First-principles data

| formula | symmetry | functional | remark | energy relative to the I-4 structure [meV/atom] |
|---|---|---|---|---|
| ZnGa₂S₄ | Fd3̄m | PET-OMAD-S+D3(BJ) (machine-learned potential) | - | 54.08 |
| LiH₂N | P4̄2₁m | r2SCAN+D3(BJ) | doubtful: it includes the strain energy of another functional's geometry | 18.19 |